Calculated properties

Task: estimate the r²SCAN result for the 60 Zn atoms in non-crystalline Ga-Zn oxide of metal composition Ga:Zn = 1:5 (melt-quench model no. 3, without defects) (remark: not checked against measurements; a learned potential made the glass).
Answer: mean initial-state Zn 1s binding-energy shift (of the 47 bonded to 4 O, relative to the mean of all) -0.02 eV and mean initial-state Zn 1s binding-energy shift (of the 11 bonded to 5 O, relative to the mean of all) -0.09 eV

Task: estimate the r²SCAN result for the 24 Zn atoms in a-InGaZnO (In:Ga:Zn = 1:3:2) (melt-quench model no. 8, without defects) (remark: not checked against measurements; a learned potential made the glass).
Answer: mean initial-state Zn 1s binding-energy shift (of the 19 bonded to 4 O, relative to the mean of all) -0.05 eV and mean initial-state Zn 1s binding-energy shift (of the 3 bonded to 5 O, relative to the mean of all) -0.14 eV